mTASK run on ceria (CeO2) (Fm-3m) finished: computed band gap = 2.53 eV; vs lab value: band gap = 3.2 eV (cubic)
r2SCAN meta-GGA run on HfW2TiO8 (Immm), (001) surface, 6.9 Å film finished: computed band gap = 0.00 eV
HSE06 hybrid DFT run on ZrTa2WC4 (R3m) finished: computed band gap = 0.00 eV
PBEsol+SOC run on TiVZn4 (P4/mmm) finished: computed band gap = 0.00 eV